Computed values

Mn at the Σ9 (114)[1-10] symmetric tilt grain boundary in fcc Cu, one solute atom per 1.08 nm² / GGA-PBEsol (remark: the same calculation in r2SCAN missed its lab check) / segregation energy from a substitutional site in bulk Cu (negative if bound) (most stable site) -0.19 eV
Bi at the Cu/TaN coincidence phase boundary, (111) plane of Cu against the Ta-terminated (0001) plane of WC-type TaN, one solute atom per 0.66 nm², matched at 4:3 surface cells, rotated by 30°, TaN strained by -0.6% and -0.6% / GGA-PBEsol (remark: not checked against measurements; an idealized interface, with no sites tried inside the TaN) / segregation energy from a substitutional site in bulk Cu (negative if bound) (most stable site) -0.09 eV
Co at the coincidence-site interface joining Cu(001) to TiN(001), one solute atom per 0.83 nm², matched at 13:9 surface cells, rotated by 33.7°, TiN strained by 1.5% and 1.5% / RPBE (remark: not checked against measurements; an idealized interface, with no sites tried inside the TiN) / segregation energy from a substitutional site in bulk Cu (negative if bound) (most stable site) -0.51 eV
Ru at the Cu(111)/β-Si₃N₄(0001) coincidence interface, substituting on the most compressed Cu site, one solute atom per 0.50 nm², matched at 9:1 surface cells, rotated by 0°, Si3N4 strained by -0.3% and -0.3% / r²SCAN (remark: not checked against measurements; an idealized interface, with no sites tried inside the Si3N4) / segregation energy from a substitutional site in bulk Cu (negative if bound) -0.01 eV
Al at the coincidence interface of Cu(111) with C-terminated 3C-SiC(-1-1-1), one solute atom per 0.72 nm², matched at 13:9 surface cells, rotated by 13.9°, SiC strained by -1.4% and -1.4% / GGA-PBEsol (remark: not checked against measurements; an idealized interface, with no sites tried inside the SiC) / segregation energy from a substitutional site in bulk Cu (negative if bound) (most stable site) -0.33 eV
Mn at the coincidence interface of Cu(111) with O-terminated α-quartz SiO2(0001), one solute atom per 0.66 nm², matched at 4:1 surface cells, rotated by 0°, SiO2 strained by 2.8% and 2.8% / RPBE (remark: not checked against measurements; an idealized interface, with no sites tried inside the SiO2) / segregation energy from a substitutional site in bulk Cu (negative if bound) (most stable site) -1.00 eV